Calculated properties

With PBE, we obtain for Al5 As5 In2 Sb2 (space group R3m) ((0001) biaxial strain, ε = +1%) a volume of 27.4 Å³ per atom.